With harmonic transition-state theory on r²SCAN+rVV10//rev-vdW-DF2, we obtain for the reaction Cu(P(CH3)3)(acac)* → Cu(acac)* + P(CH3)3* on Al/Cu-terminated θ-CuAl2(101) (acac: acetylacetonate) (remark: the same calculation in rev-vdW-DF2 missed its lab check on barriers) a lg(k_fwd/s⁻¹) at 200 °C of 9.1, a lg(k_fwd/s⁻¹) at 300 °C of 9.8, a lg(k_fwd/s⁻¹) at 400 °C of 10.2, a log10 of the reverse rate constant in s⁻¹ at 300 °C, per site at unit coverages of 3.2 and a log10 of the reactive sticking probability at 300 °C of 0.0. Calculations on the reaction Ru(cymene)(tmm)* → Ru(tmm)* + cymene* on Ru(0001) precovered with 5.0 H per nm² (1.59 nm² cell, cymene: p-cymene, tmm: trimethylenemethane) with harmonic transition-state theory on r²SCAN+rVV10//rev-vdW-DF2 (remark: the same calculation in rev-vdW-DF2 missed its lab check on clean surfaces' barriers; the search may have missed a lower arrangement of the layer; the saddle is mainly another motion than the bond's breaking; may be too fast, as any rise to the separated fragments isn't counted) yield a lg(k_fwd/s⁻¹) at 200 °C of 3.7, a lg(k_fwd/s⁻¹) at 300 °C of 5.3 and a lg(k_fwd/s⁻¹) at 400 °C of 6.3. Calculations on the reaction CH2CCHCCH* → CH2CCHCC* + H* on Al/Cu-terminated η2-CuAl(001) (axes b < c < a) with harmonic transition-state theory on optB88-vdW//rev-vdW-DF2 (remark: the same calculation in rev-vdW-DF2 missed its lab check on barriers) yield a lg(k_fwd/s⁻¹) at 200 °C of 3.4, a lg(k_fwd/s⁻¹) at 300 °C of 5.2, a lg(k_fwd/s⁻¹) at 400 °C of 6.4, a log10 of the reverse rate constant in s⁻¹ at 300 °C, per site at unit coverages of 5.1 and a log10 of the reactive sticking probability at 300 °C of 0.0. With harmonic transition-state theory on optB88-vdW//rev-vdW-DF2, we obtain for the reaction Co(CO)3(NO)* → Co(CO)3* + NO* on Co/Si-terminated CoSi(100) precovered with 4.3 I per nm² (1.17 nm² cell) (remark: the same calculation in rev-vdW-DF2 missed its lab check on clean surfaces' barriers; the surface itself rearranges; an adsorbed state may be short-lived; may be too fast, as any rise to the separated fragments isn't counted) a lg(k_fwd/s⁻¹) at 200 °C of 7.3, a lg(k_fwd/s⁻¹) at 300 °C of 8.4 and a lg(k_fwd/s⁻¹) at 400 °C of 9.2. Calculations on the reaction CHNH* → CH* + NH* on Al/Ni-terminated NiAl(110) precovered with 5.3 Al(CH3) per nm² (0.94 nm² cell) with harmonic transition-state theory on RPBE//rev-vdW-DF2 yield a lg(k_fwd/s⁻¹) at 200 °C of -0.7, a lg(k_fwd/s⁻¹) at 300 °C of 1.8 and a lg(k_fwd/s⁻¹) at 400 °C of 3.5. With harmonic transition-state theory on RPBE//rev-vdW-DF2, we obtain for the elementary step NH2N* + * → NHN* + H* on Ir(100) a lg(k_fwd/s⁻¹) at 200 °C of 4.7, a lg(k_fwd/s⁻¹) at 300 °C of 6.0, a lg(k_fwd/s⁻¹) at 400 °C of 7.0 and a log10 of the reverse rate constant in s⁻¹ at 300 °C, per site at unit coverages of 2.5. With harmonic transition-state theory on RPBE//rev-vdW-DF2, we obtain for loss of one Cl from adsorbed Mo((CH3)3CN)2Cl2 to give adsorbed Mo((CH3)3CN)2Cl and an adsorbed Cl atom on Mo(110) carrying 11.4 O per nm² (1.75 nm² cell) (remark: the layer rearranges into a higher form than its reference, and a lower one may exist; it may split as it lands; the layer has a lower arrangement that the search missed; the barrier may be too high, as the path starts above the reactants' lowest state; may be too fast, as any rise to the separated fragments isn't counted; the reactant is unbound in this method, so this means little) a lg(k_fwd/s⁻¹) at 200 °C of 9.5, a lg(k_fwd/s⁻¹) at 300 °C of 10.3 and a lg(k_fwd/s⁻¹) at 400 °C of 10.9. With harmonic transition-state theory on RPBE//rev-vdW-DF2, we obtain for the Si3H8* → SiH3SiH2SiH2* + H* step on Si-terminated NiSi2(111) at a CO precoverage of 7.8 nm⁻² (1.15 nm² cell) (remark: the surface itself rearranges; the layer rearranges into a lower form than its reference; an adsorbed state may be short-lived; the layer has a lower arrangement that the search missed; counts from the reactant's rearranged layer; the top may be too high, as its layer is in a higher form than the reactant's; the layer is metastable; the reactant is unbound in this method, so this means little) a lg(k_fwd/s⁻¹) at 200 °C of -1.4, a lg(k_fwd/s⁻¹) at 300 °C of 0.8 and a lg(k_fwd/s⁻¹) at 400 °C of 2.4.